Simulation summary

## orthorhombic ordered Ta<sub>0.5</sub>Nb<sub>0.5</sub>B<sub>2</sub> (Pmma), periodic 2/2 multilayer
sX-LDA results
density of states within about 0.4 eV of the Fermi energy: 0.298 states/eV per atom

## rhombohedral CaNi<sub>4</sub>O<sub>8</sub> (R-3m), -1% strain applied along the [0001] axis
v2-sregTM results
density of states within about 0.4 eV of the Fermi energy: 0.427 states/eV per atom
spin polarization near the Fermi level: 26.37 %
max. atomic spin moment m<sub>s</sub>: 1.536 μB

## Ni2MnCu (C2/c)
r²SCAN results
remark: not the ground state
density of states within about 0.4 eV of the Fermi energy: 0.691 states/eV per atom
spin polarization near the Fermi level: -49.79 %
ω<sub>max</sub>(Γ) of the simulation cell: 297.1 cm-1
max. atomic spin moment m<sub>s</sub>: 3.732 μB

## monoclinic ordered Sn<sub>0.375</sub>Si<sub>0.375</sub>Ge<sub>0.25</sub> (Cm)
LDA results
density of states within about 0.4 eV of the Fermi energy: 0.066 states/eV per atom
ΔE<sub>mix</sub> vs. C2/m Si<sub>3</sub>Ge and C2/m Sn<sub>3</sub>Ge: 85.81 meV atom⁻¹

## FeCo5Ge2 (I4/mmm)
GGA-PBEsol results
density of states within about 0.4 eV of the Fermi energy: 1.361 states/eV per atom
spin polarization near the Fermi level: -56.14 %
arithmetic mean of the Voigt and Reuss shear moduli: 69.50 GPa
E<sub>Hill</sub>: 188.2 GPa
ω<sub>max</sub>(Γ) of the simulation cell: 297.2 cm-1
max. atomic spin moment m<sub>s</sub>: 2.400 μB

## hexagonal C<sub>2</sub>N<sub>4</sub>NbZr<sub>5</sub> (P-6m2)
HSE results
density of states within about 0.4 eV of the Fermi energy: 0.190 states/eV per atom

## tetragonal Al<sub>4</sub>Cu<sub>4</sub>Mo<sub>3</sub>V (I4mm), at a pressure of 8 GPa
GGA-PBEsol results
density of states within about 0.4 eV of the Fermi energy: 0.477 states/eV per atom

## Hf2GaN (Cm)
LDA results
density of states within about 0.4 eV of the Fermi energy: 0.345 states/eV per atom

## monoclinic HfPt<sub>2</sub>S<sub>10</sub>Ta<sub>2</sub> (C2/m), biaxially strained by -1.5% in the (100) plane
r²SCAN+D3(BJ) results
density of states within about 0.4 eV of the Fermi energy: 0.273 states/eV per atom
E<sub>strain</sub>: 3.624 meV atom⁻¹
average in-plane stress (tensile positive): -1.936 GPa

## monoclinic IrV (C2/m)
HSE results
density of states within about 0.4 eV of the Fermi energy: 0.779 states/eV per atom

## L10 MnPd, -1.5% strain applied along the [110] axis
LDA (VWN) results
density of states within about 0.4 eV of the Fermi energy: 0.612 states/eV per atom
max. atomic spin moment m<sub>s</sub>: 3.793 μB
experimental value: unstrained MnPd (CuAuI type, P4/mmm): ordered moment 4.4 μB (for Mn, 298 K, neutron diffraction)

## orthorhombic Al<sub>3</sub>Co<sub>4</sub>Ge (Pmmm)
GGA-PBEsol results
density of states within about 0.4 eV of the Fermi energy: 0.532 states/eV per atom
spin polarization near the Fermi level: 24.81 %
arithmetic mean of the Voigt and Reuss shear moduli: 90.91 GPa
E<sub>Hill</sub>: 235.9 GPa
max. atomic spin moment m<sub>s</sub>: 0.439 μB
Poisson's ratio (Hill): 0.298

## orthorhombic Ge<sub>4</sub>Hf<sub>3</sub>NbTa<sub>4</sub> (Amm2)
GGA-PBEsol results
density of states within about 0.4 eV of the Fermi energy: 0.417 states/eV per atom
ω<sub>max</sub>(Γ) of the simulation cell: 265.7 cm-1

## HfTaSi2O7 (C2)
AM05 results
density of states within about 0.4 eV of the Fermi energy: 0.256 states/eV per atom

## hexagonal titanium monoselenide (P6<sub>3</sub>/mmc)
GGA-PBEsol results
density of states within about 0.4 eV of the Fermi energy: 0.605 states/eV per atom

## monoclinic Ir<sub>7</sub>NiTa<sub>4</sub> (C2/m), biaxially strained by +1% in the (001) plane
r²SCAN+rVV10+SOC results
density of states within about 0.4 eV of the Fermi energy: 0.537 states/eV per atom
E<sub>strain</sub>: 4.711 meV atom⁻¹
average in-plane stress (tensile positive): 4.951 GPa